Task: estimate the scalar-relativistic Hartree-Fock result for a pair of neutral Zn and Au atoms in vacuum (lowest electronic state found, head-on collision, by centre-of-mass energy) (remark: not checked against measurements).
Answer: closest-approach distance at 1000 eV 0.667 Å and closest-approach distance at 3000 eV 0.4926 Å